First-principles data

Formula	Space group	Case	Method	Remark	Result
gas-phase dissociative electron attachment e⁻ + Fe(CO)4(SMe2) → Fe(CO)4⁻ + Me2S	-	-	PBE0-D3(BJ)//ωB97X-D3(BJ)	not checked against measurements; the double hybrid and the other functionals disagree	thermodynamic threshold (T = 0 K) -1.00 eV
amorphous phase of In-Ga-Zn-O with 2:1:3 cation stoichiometry	-	H atom (of a hydroxyl; nearest O at 0.980 and 2.34 Å; its O has Zn at 2.00 Å (which has 4 O), In at 2.14 Å (5 O), In at 2.15 Å (5 O); H at 1.58 Å) at an O vacancy holding two H (charge +2; as one H on metal and a hydroxyl; the missing O was bonded to 1 In and 3 Zn; nearest metals Zn at 1.7 Å, Zn at 2.2 Å, Zn at 2.2 Å, In at 2.5 Å and Zn at 3.0 Å)	HSE06 on r²SCAN geometries	such values missed their lab check, which had only other elements; a learned potential made the glass	²H quadrupole coupling constant C_Q 0.252 MHz; electric field gradient asymmetry parameter 0.04
dissociation of adsorbed WBr₂ into adsorbed WBr and Br on W(110)	-	-	harmonic transition-state theory on RPBE//rev-vdW-DF2	-	log₁₀ of the forward rate constant k_f (s⁻¹) at 200 °C 7.0; log₁₀ of the forward rate constant k_f (s⁻¹) at 300 °C 8.0; log₁₀ of the forward rate constant k_f (s⁻¹) at 400 °C 8.7; log10 of the site-normalized backward rate constant in s⁻¹ at unit coverages, 300 °C 6.4
AlCl2 adsorbed on Rh(111)	-	-	rev-vdW-DF2	this method missed its lab check; some starts fell apart, so it may be short-lived	reaction energy of formation from solid aluminum, gaseous HCl and gaseous H₂ -4.05 eV
hexagonal GaN	-	Nᵢ–Nᵢ center, charge +1, spin 1/2, about C1 symmetry, nucleus: Ga with 4 N at 1.93 to 1.95 Å, 2.85 Å from the atom with the most spin	DD-PBE0 on HSE06 geometries	-	⁶⁹Ga quadrupole coupling constant 15.7 MHz; local spin population from Voronoi analysis 0.012 electrons
an isolated pair of neutral Li and F atoms	-	lowest electronic state found, spin-unrestricted	scalar-relativistic r²SCAN	-	net number of unpaired electrons at 0.05 Å 0.00; net number of unpaired electrons at 0.07 Å 0.00; net number of unpaired electrons at 0.2 Å 0.00; net number of unpaired electrons at 0.25 Å 0.00; net number of unpaired electrons at 0.3 Å 0.00; net number of unpaired electrons at 0.35 Å 0.00
NiCl₂(s)	R-3m	etch reaction NiCl2(s) + CH3SH(g) → NiCl(SCH3)(g) + HCl(g)	RPBE//r²SCAN+rVV10	only r2SCAN+rVV10 has a lab check's verdict	energy of the overall reaction per atom removed 1.12 eV
solid Ru(C5Me5)(C5H7N2) (C5H7N2 has SMILES Cc1cc(C)[n-]n1)	-	molecular P212121 phase with a 4-formula-unit primitive cell	rev-vdW-DF2	this method missed its lab check on differences between like compounds; probably too high, as the crystal has no thermal expansion or disorder; a very soft mode may overstate the entropy and pressure	Δ_subS at 298 K and 1 bar 232 J/(mol K)
the gas-phase abstraction Ru(PhEt)(chd) + H → Ru(cyclo[C(CH2CH2)CHCHCHCHCH])(chd) + H2	-	PhEt: ethylbenzene, chd: 1,3-cyclohexadiene	ωB97X-D3(BJ)	-	activation entropy ΔS‡ at 298 K and 1 bar for the doublet pathway from isolated reactants -93.3 J/(mol K); ZPE correction to the doublet barrier height measured from the isolated reactants -6.9 kJ/mol
interstitial F in amorphous In-Ga-Zn oxide (In:Ga:Zn = 3:1:1)	-	at a site where it rests at charge -1 as a fluoride ion, with F bonded to In at 2.17 Å, Ga at 2.18 Å, In at 2.21 Å, Fermi level at the conduction band minimum, against ½F2	DD-PBE0	a learned potential made the glass; not checked against measurements; one site in one model	defect formation energy, q = -1 -3.10 eV
TiAl₃	#139	Hf_Al, lowest-energy inequivalent site	r2SCAN	-	Hf Bader charge 0.42 e; Hf site moment, m(Hf) 0.0 μB; relaxation volume ΔV_rel 7.8 Å^3; closest Hf-Ti contact 2.81 angstrom; closest Hf-Al contact 2.89 angstrom
Ir(211)	#225	-	r²SCAN+rVV10//rev-vdW-DF2	not checked against measurements	surface energy per unit area 3.47 J/m^2